First-principles data

* Hf3TiS8 [P2/m]: SevenNet-0+D3(BJ) (machine-learned potential) lowest optical-branch frequency at the BZ center (negative for an imaginary mode) 52.59 cm-1
* In2NAs [P3m1]: AM05 (remark: doubtful) average Fermi velocity 3.688 10⁵ m/s
* fluorite-type nickel disilicide, Bi replacing Si (Bi_Si), dopant: Bi, 6.25%: DFT-LDA density of electronic states g(E) within roughly 0.4 eV on either side of the Fermi level 0.303 states/eV per atom
* In2Ga2AlP5 [Cm], neutral Ga-on-P antisite (next to 2 Al, 1 Ga and 1 In), 30-atom cell: DFT (PBEsol) mean radial shift ⟨Δr⟩ of the defect's first neighbours (negative if inward) 0.069 Å, maximum host-atom displacement Δr_max 0.141 Å
* vanadium diboride (VB2) [Cmmm]: AM05 density of electronic states g(E) within roughly 0.4 eV on either side of the Fermi level 0.404 states/eV per atom
* germanium(IV) nitride (Ge3N4) [I-43d], neutral Ge vacancy (V_Ge), 28-atom simulation cell: DFT-LDA total magnetic moment per cell 4 μ_B, maximum local spin moment 0.447 μ_B
* ordered Sr0.6Ca0.4O [C2/m]: DFT-LDA mh* (harmonic average over directions) 0.808 m_e
* CoCu2 [I4/mmm]: RPBE density of electronic states g(E) within roughly 0.2 eV on either side of the Fermi level 0.811 states/eV per atom, average Fermi velocity 3.540 10⁵ m/s, spin polarization P close to the Fermi level -62.39 %, maximum local spin moment 1.678 μ_B
* Zr4CuAuSe8 [F-43m]: DFT (PBE) (remark: doubtful) density of electronic states g(E) within roughly 0.4 eV on either side of the Fermi level 0.395 states/eV per atom
* Mg5ZnO6 [Cm], neutral O vacancy (site 5 of 6), 36-atom cell, from the pure elements: r2SCAN meta-GGA defect formation enthalpy ΔHf 6.3 eV
* trigonal selenium: r2SCAN meta-GGA theoretical largest spacing between adjacent energy levels near the Fermi level 0.655 eV, theoretical occupied-unoccupied gap 0.655 eV; vs expt.: band gap 1.87 eV (trigonal)
* tungsten telluride (WTe2), neutral W on the Te site (W_Te) in a sheet, 36-atom simulation cell: DFT (PBEsol) work function Φ 4.0 eV
* Au2O3 [Fdd2], (010) surface, 6.4 Å film: HSE06@PBE theoretical direct band gap 1.203 eV
* ordered Ge0.1Si0.9 [Cm], neutral Si vacancy (V_Si) (site 9 of 9), 30-atom host supercell, Si-rich regime: SCAN (remark: doubtful: it includes the strain energy of another functional's geometry) defect formation enthalpy ΔHf 4.0 eV
* GeSiC [P3m1], (11-20) facet, thickness t = 9.9 Å: DFT (PBEsol) density of electronic states g(E) within roughly 0.2 eV on either side of the Fermi level 0.256 states/eV per atom
* Ca3Pb [Pm-3m]: DFT (PBEsol) (remark: doubtful: the cell and its end members may not have kept one structure) alloy formation energy referenced to the Fm-3m phases of calcium and lead -416.0 meV per atom